First-principles data

PBE+D3(BJ) run on Sn3S5Se (P3m1), -1.5% uniaxial strain along [0001] finished: electron effective mass m* = 0.35 m_e
r2SCAN0 run on Mg3ZnS4 (Pm-3m), -0.75% biaxial strain in the (001) plane (remark: doubtful: the step to a band edge, which was taken from another method's bands, may not hold here) finished: theoretical VBM–CBM gap = 2.21 eV